Simulation summary

RPBE//r²SCAN+rVV10 predicts that initially clean monoclinic HfO<sub>2</sub>(-111) with 1.5 HBr per nm² adsorbed (1.31 nm² cell) has a ΔE<sub>vac</sub> vs. the unmodified surface (referenced to the potential deep in the slab) of 0.21 eV. r²SCAN+rVV10 predicts that Si(100)-(2×1), with one H on each dimer atom, after replacing 1.7 H per nm² by Cl (1.18 nm² cell) (remark: this method missed its lab check on level shifts) has a ΔE<sub>vac</sub> vs. the unmodified surface (referenced to the potential deep in the slab) of 0.38 eV.